Computed values

According to HSE06 with PBEsol spin-orbit and vibrational shifts, Cu$_2$O with Na impurities at 10^15 cm⁻³, grown at 1100 °C under conditions corresponding to 1 on a scale from anion-poor (0) to anion-rich (1) has an acceptor level of 0.145 eV. According to VASP (PBEsol), a crystal of CuGaSe$_2$ grown at anion share 1, copper share 0.5 and a temperature of 350 °C, with phosphorus doping of 10^16.5 per cm³ has an acceptor level of 0.0408 eV and a log10 of the compensating charge per cm³ of 18.53. According to HSE (33% exact exchange), GaN with Mg impurities at 10^15 cm⁻³, grown at 910 °C under conditions corresponding to 1 on a scale from anion-poor (0) to anion-rich (1) has an acceptor level of 0.461 eV. According to HSE (25% exact exchange in Si, 33% in Ge), Ge:Ga (N_Ga = 10^20.4 cm⁻³, T$_{growth}$ = 400 °C) has an acceptor level of 0.00983 eV.